crystal	space group	system	theory	result
NbTi₂N₃	Immm, orthorhombic	(010)-plane biaxial strain: -3%	WC	density of states within about 0.2 eV of the Fermi energy 0.420 states/eV per atom
WTaN	P4/nmm, tetragonal	-	GGA-PBEsol	density of states within about 0.2 eV of the Fermi energy 0.260 states/eV per atom
Al₂AgPd₆	Fmmm, orthorhombic	-	MS-B86bl	density of states within about 0.2 eV of the Fermi energy 0.355 states/eV per atom
AuSi₄Sb₂	C2/m, monoclinic	(001)-plane biaxial strain: +1%	r2SCAN+SOC	density of states within about 0.2 eV of the Fermi energy 0.319 states/eV per atom
MoTaCr₂C₄	Pmm2, orthorhombic	-0.75% [010] uniaxial strain	DFT-LDA	density of states within about 0.2 eV of the Fermi energy 0.482 states/eV per atom
Mn4Pt2CuAg	C222	+1% biaxial strain in the (001) plane	GGA-PBEsol	density of states within about 0.2 eV of the Fermi energy 0.423 states/eV per atom; spin polarization near the Fermi level -1.24 %; largest local spin magnetic moment μ_spin 3.505 μ_B; E_strain 2.769 meV atom⁻¹; average in-plane normal stress (+ tensile, − compressive) 3.214 GPa
Sn₃Se₄	C2/m, monoclinic	-	r²SCAN	density of states within about 0.2 eV of the Fermi energy 0.383 states/eV per atom
IrW	Cmmm, orthorhombic	-	GGA-PBEsol	density of states within about 0.2 eV of the Fermi energy 0.716 states/eV per atom; average Fermi velocity 4.405 10⁵ m/s
Pd3Cu2AgIn2	R3m	-	optPBE-vdW	density of states within about 0.2 eV of the Fermi energy 0.362 states/eV per atom
Pd₄Pt₂La₂B	I4/mmm, tetragonal	-	r²SCAN	density of states within about 0.2 eV of the Fermi energy 0.419 states/eV per atom
OsZr₂Si₂	C2/m, monoclinic	-	r²SCAN	density of states within about 0.2 eV of the Fermi energy 0.386 states/eV per atom; Voigt–Reuss–Hill shear modulus 103.3 GPa; aggregate Young's modulus Y (VRH) 259.4 GPa; Hill-averaged Poisson ratio 0.256; polycrystalline longitudinal elastic wave velocity vl 6.137 km/s; aggregate shear-wave velocity VS 3.517 km/s
Ti₂SiSbTe₂	P4̄m2, tetragonal	-	rVV10	density of states within about 0.2 eV of the Fermi energy 0.458 states/eV per atom; Voigt–Reuss–Hill shear modulus 43.14 GPa; aggregate Young's modulus Y (VRH) 109.4 GPa; c11 126.4 GPa; c12 67.66 GPa; c13 53.40 GPa